DFT results

- TlPbMn2SeBr5 (No. 38): HSEsol ΔEf -1.08 eV/atom
- Be2NOF5(011) surface (No. 19): r²SCAN+rVV10 surface energy σ 0.36 J/m²
- Sc2SiS (R-3m): r²SCAN mass density 3.24 g/cc, cohesive energy (E_coh) 5.34 eV/atom, DOS at the Fermi level 0.235 per eV per atom
- CsNbB2O6(010) surface (No. 31): r²SCAN surface energy σ 0.38 J/m²
- MgTi4C4O (I4/mmm): r²SCAN ΔEf -1.27 eV/atom
- Hf8Tl3PbC4 (R-3m): r²SCAN mass density 13.39 g/cc, energy relative to competing phases 36 meV atom⁻¹, cohesive energy (E_coh) 6.35 eV/atom, DOS at the Fermi level 0.23 per eV per atom
- Rh-Al compound Rh13Al2 (No. 2): r²SCAN, from the optical spectrum free-carrier plasma energy 3.33 eV
- lutetium telluride (LuTe) (No. 194): r²SCAN+rVV10 shear modulus μ 31 GPa, Young modulus 82 GPa